Computed values

When a Te–O defect pair (Te<sub>Si</sub>–O<sub>i</sub>) in silicon (Si) (net spin 0 μB at charge +2 and 1 μB at charge +1) is calculated with DFT-HSE06 (remark: such barriers missed their lab check, and real ones can be far lower), the Marcus barrier for electron capture in charge state +2 is 0.84 eV.
We ran DFT-HSE06 on a C dopant on a La site (C<sub>La</sub>) in A-lanthanum oxide (net spin 3 μB at charge +4 and 2 μB at charge +3, in a metastable form at charge +3) (remark: it has rearranged away from the named sites; the same atoms are lower as another defect; the spin is unsure; the host also self-traps holes; from an extrapolated curve; such barriers missed their lab check, and real ones can be far lower) and found that its hole capture barrier from Marcus theory (initial charge state +3) is 0.11 eV.
We ran HISS on a C–H defect pair (C<sub>O</sub>–H<sub>i</sub>) in alpha-alumina (net spin 0 μB at charge +3 and 1 μB at charge +2, in a metastable form at charge +2) (remark: it has rearranged away from the named sites; one charge is never the lowest (negative U); the carrier changes its orbital on the way; one vibration describes it poorly; such barriers missed their lab check, and real ones can be far lower) and found that its Marcus barrier for electron capture in charge state +3 is 0.29 eV, its ΔE<sub>b</sub> for hole capture, q = +2 (classical, from potential energy curves along the configuration coordinate) is 0.00 eV and its hole capture barrier from Marcus theory (initial charge state +2) is 0.01 eV.
We ran HISS on Li on Zn's site next to Li on Zn's site in InGaZnO4 (space group P2/m) (with its cations ordered, net spin 1 μB at charge +1 and 0 μB at charge 0) (remark: from an extrapolated curve; such barriers missed their lab check, and real ones can be far lower) and found that its Marcus barrier for electron capture in charge state +1 is 0.42 eV, its ΔE<sub>b</sub> for hole capture, q = 0 (classical, from potential energy curves along the configuration coordinate) is 0.06 eV and its hole capture barrier from Marcus theory (initial charge state 0) is 0.04 eV.
When N on O's site in HfZrO4 (space group Pc) (on the O site with 2 Hf + 1 Zr neighbours at a mean 2.11 Å, net spin 0 μB at charge +1 and 1 μB at charge 0) is calculated with DFT-HSE06 (remark: a lower electronic state was found; one charge is never the lowest (negative U); one vibration describes it poorly; the host also self-traps holes; from an extrapolated curve; such barriers missed their lab check, and real ones can be far lower), the hole capture barrier from Marcus theory (initial charge state 0) is 0.14 eV.
We ran DFT-r2SCAN on an O dopant on an As site (O<sub>As</sub>) in aluminum arsenide (AlAs) (net spin 0 μB at charge +1 and 1 μB at charge 0) (remark: other motions may carry the capture; such barriers missed their lab check, and real ones can be far lower) and found that its Marcus barrier for electron capture in charge state +1 is 0.03 eV.
We ran HISS on S on O's site next to a vacancy of O in beta-Ga2O3 (space group C2/m) (on the O site with 3 Ga neighbours at a mean 1.91 Å and the O site with 3 Ga neighbours at a mean 1.91 Å, net spin 0 μB at charge +2 and 1 μB at charge +1, in a metastable form at charge +2) (remark: one charge is never the lowest (negative U); one vibration describes it poorly; the host also self-traps holes; from an extrapolated curve; such barriers missed their lab check, and real ones can be far lower) and found that its hole capture barrier from Marcus theory (initial charge state +1) is 0.83 eV.
When Mg on Si's site next to a vacancy of Si in 4H-SiC (space group P63mc) (on the quasi-cubic site of Si and the quasi-cubic site of Si, net spin 0 μB at charge 0 and 1 μB at charge -1, in a metastable form at charge -1) is calculated with DFT-r2SCAN (remark: the same atoms are lower as another defect; the spin is unsure; may be a broken-symmetry spin state; such barriers missed their lab check, and real ones can be far lower), the hole capture barrier from Marcus theory (initial charge state -1) is 0.66 eV.
When an Ag dopant on a Ga site (Ag<sub>Ga</sub>) in gallium phosphide (GaP) (net spin 1 μB at charge -1 and 0 μB at charge -2) is calculated with HISS (remark: such barriers missed their lab check, and real ones can be far lower), the hole capture barrier from Marcus theory (initial charge state -2) is 1.05 eV.
When Cr on Zn's site in zinc-blende ZnS (space group F-43m) (net spin 3 μB at charge +1 and 4 μB at charge 0) is calculated with DFT-r2SCAN (remark: such barriers missed their lab check, and real ones can be far lower), the Marcus barrier for electron capture in charge state +1 is 1.54 eV and the hole capture barrier from Marcus theory (initial charge state 0) is 0.10 eV.
We ran DFT-HSE06 on a P–P defect pair (P<sub>Si</sub>–P<sub>Si</sub>) in alpha-quartz silica (space group P3<sub>2</sub>21) (net spin 1 μB at charge +1 and 0 μB at charge 0) (remark: one charge is never the lowest (negative U); one vibration describes it poorly; such barriers missed their lab check, and real ones can be far lower) and found that its Marcus barrier for electron capture in charge state +1 is 0.42 eV, its ΔE<sub>b</sub> for hole capture, q = 0 (classical, from potential energy curves along the configuration coordinate) is 0.63 eV and its hole capture barrier from Marcus theory (initial charge state 0) is 0.23 eV.
When a Re dopant on a Ti site (Re<sub>Ti</sub>) in tetragonal strontium titanate (space group I4/mcm) (net spin 1 μB at charge +2 and 2 μB at charge +1) is calculated with HISS (remark: depends on the cell's size; may include a distortion of the host itself; such barriers missed their lab check, and real ones can be far lower), the Marcus barrier for electron capture in charge state +2 is 0.04 eV and the hole capture barrier from Marcus theory (initial charge state +1) is 0.56 eV.
When a N dopant on an O site (N<sub>O</sub>) in o-hafnium oxide (space group Pca2<sub>1</sub>) (on the O site with 3 Hf neighbours at a mean 2.10 Å, net spin 0 μB at charge +1 and 1 μB at charge 0) is calculated with DFT-HSE06 (remark: a lower electronic state was found; the carrier changes its orbital on the way; one vibration describes it poorly; such barriers missed their lab check, and real ones can be far lower), the Marcus barrier for electron capture in charge state +1 is 0.10 eV, the ΔE<sub>b</sub> for hole capture, q = 0 (classical, from potential energy curves along the configuration coordinate) is 0.07 eV and the hole capture barrier from Marcus theory (initial charge state 0) is 0.15 eV.
We ran DD-r²SCAN on Mg on B's site in h-BN (space group P63/mmc) (net spin 2 μB at charge +1 and 1 μB at charge 0) (remark: it has rearranged away from the named sites; such barriers missed their lab check, and real ones can be far lower) and found that its hole capture barrier from Marcus theory (initial charge state 0) is 0.30 eV.
When a germanium divacancy (V<sub>Ge</sub>–V<sub>Ge</sub>) in zincblende SiGe (an ordered alloy, net spin 0 μB at charge 0 and 1 μB at charge -1) is calculated with DFT-HSE06 (remark: the same atoms are lower as another defect; the spin is unsure; may be a broken-symmetry spin state; such barriers missed their lab check, and real ones can be far lower), the hole capture barrier from Marcus theory (initial charge state -1) is 0.06 eV.
We ran DFT-HSE06 on a Ni dopant on an Y site (Ni<sub>Y</sub>) in cubic yttrium oxide (on the Y site with 6 O neighbours at a mean 2.28 Å, net spin 1 μB at charge +2 and 0 μB at charge +1, in a metastable form at charge +2) (remark: the same atoms are lower as another defect; the host also self-traps holes; from an extrapolated curve; such barriers missed their lab check, and real ones can be far lower) and found that its hole capture barrier from Marcus theory (initial charge state +1) is 0.17 eV.